compound, case, theory, remark, elastic constant C44 [GPa], elastic constant C55 [GPa], elastic constant C66 [GPa]
polar orthorhombic (space group No. 29) ZrO₂ co-substituted with La (12.5% of cation sites) and Si (6.25% of cation sites) plus compensating O-site vacancies (3.12% of O sites), "fully relaxed, one Zr₂₆La₄Si₂O₆₂ special quasirandom structure (SQS), single-domain, x_1 along the long axis and x_3 along P, with P referenced to fluorite", LDA, not checked against measurements; the polar phase is strongly distorted, 60, 49, 75